Computed values

## pathway for B(OH) insertion into the H$_3$C-GeH$_3$ bond
MP2 (PySCF) results
ΔE‡ for insertion: 138.61 kJ/mol
ΔE$_r$: -243.33 kJ/mol
ΔE$_{ST}$ of the inserting species: 270.87 kJ/mol